Simulation summary

diamond-cubic Ge [Fd-3m], interstitial Ge, at the measured lattice, charge 0, atom: Ge with 5 Ge at 2.44 to 2.62 Å, bonded to the defect's own Ge
functional: DFT-r2SCAN
Bader charge of Ge (ground state): -0.07 e
change in the Bader charge of Ge (from the perfect crystal): -0.07 e